DFT results

[r2SCAN meta-GGA] orthorhombic Mn2Li3N2 (Pmma, orthorhombic): density = 3.11 g/cm³, energy above competing phases = 59 meV/atom, cohesive energy = 3.47 eV/atom, states at Fermi level = 0.15 per eV per atom